{"compound": "Ba2TaTiO6", "space_group": "Fm-3m, No. 225", "method": "TPSS", "density of states within about 0.2 eV of the Fermi level [states/eV per atom]": 0.235}